DFT results

Compound & Case & Theory & Remark & Surface energy σ (mean of both faces, relative to the equally strained crystal) [J m-2] & Relative energy (unstrained monoclinic P21/c bulk taken as zero) [meV per cation] & E_rel of the parent bulk at equal strain (ref. unstrained bulk m-phase, P21/c) [meV per cation] & abs(E_vac(top face) − E_vac(bottom face)) [eV] \\
\hline
M-phase (P21/c) HfO2 (010) film with 6 layers of metal ions and vacuum on both sides & at +3% biaxial strain, bare & LDA on r²SCAN+rVV10 geometries & not checked against measurements & 1.92 & 640.4 & 81.5 & 0.00 \\